Simulation summary

Ge4 Hf3 Sc2 (P21/c) / r2SCAN+rVV10 / bulk modulus 121 GPa
Na1 Se3 Tb1 Zn1 (Cmcm) / r2SCAN+rVV10 / bulk modulus 33 GPa
RhPd2 (I4/mmm) / DFT (PBEsol) / bulk modulus 219 GPa
Al15 O48 Pd1 Y16 (P-1) / DFT (PBEsol) / bulk modulus 202 GPa
CaLaMnSbO6 (Pc) / r2SCAN+U / bulk modulus 147 GPa
Ge1 Hf2 (I4/mcm) / DFT (PBEsol) / bulk modulus 143 GPa
Pd3 Ta4 Te16 (C2/m) / r2SCAN+rVV10 / bulk modulus 37 GPa
MgIn2Se4 (magnesium indium selenide) (R-3m) / r2SCAN+rVV10 / bulk modulus 34 GPa
downeyite (selenious anhydride) / r2SCAN+rVV10 / bulk modulus 32 GPa
Bi7 La1 O48 V8 Zn16 (P1) / r2SCAN meta-GGA / bulk modulus 85 GPa
Ga1 Na3 P4 Sr3 (P63mc) / r2SCAN meta-GGA / bulk modulus 40 GPa
LiMn2O3 (P1) / r2SCAN+U / bulk modulus 125 GPa
As1 Ge1 Pt1 (P2/m) / r2SCAN meta-GGA / bulk modulus 133 GPa
As1 Ga1 O1 Sr1 (P63mc) / r2SCAN+rVV10 / bulk modulus 68 GPa
Eu2CuH6 (Fm-3m) / r2SCAN meta-GGA / bulk modulus 62 GPa
Co1 Pd2 Te2 (Ibam) / r2SCAN meta-GGA / bulk modulus 99 GPa